First-principles data

Task: estimate the r²SCAN result for tetragonal Ga2AuNi3 (P4/mmm).
Answer: density of states at the Fermi level 0.46 per eV per atom

Q: What does r²SCAN give for TlBe2F5 (C2/c)?
A: The formation energy is -3.13 eV atom⁻¹.